DFT results

## SrAlSi<sub>5</sub>O<sub>2</sub>N<sub>7</sub> [P1]
the RPA on the volume (on r²SCAN's orbitals) results
equilibrium volume V<sub>0</sub> within the random phase approximation (RPA): 12.23 A^3/atom

## MnFe<sub>6</sub>H [I4/mmm]
r2SCAN results
mass per unit volume: 7.51 g/cm3
energy relative to the most stable decomposition products: 51 meV per atom
E<sub>coh</sub> per atom: 4.16 eV atom⁻¹
total DOS at the Fermi energy: 0.65 per eV per atom